| formula | system | theory | remark | log10 of the Eyring rate per bond in s⁻¹ (80 °C, 1 mol/L of etchant) |
|---|---|---|---|---|
| aqueous GeH2(SiH3)-OH + HF2⁻ reaction (Ge–O cleavage, SiGe cluster model) | 3 further explicit waters, etchant at 1 mol/L, associative path | PBE0-D3(BJ)/SMD//B3LYP-D4 | this method missed its lab check; the change with temperature is unreliable | 4.0 |